Simulation summary

compound & space group & functional & result \\
\hline
BiAg5Se5 & C2/m & r2SCAN & rigidity modulus 18.8 GPa; modulus of elasticity 49.7 GPa; negative ratio of transverse to axial strain 0.32; theoretical density 7.37 g/cm3; bulk modulus 43.9 GPa; universal elastic anisotropy (A_U) 1.8 \\
InRu6Hf5 & Immm & r2SCAN & unscreened plasma energy of the conduction electrons 3.69 eV; lowest bare plasma energy over all polarisations 3.52 eV; lowest plasmon excitation energy 15.06 eV; opaque-surface solar absorptance α_sol 49 %; daylight transmittance of a 10 nm film 22 %; hyperbolic bandwidth 0.00 eV \\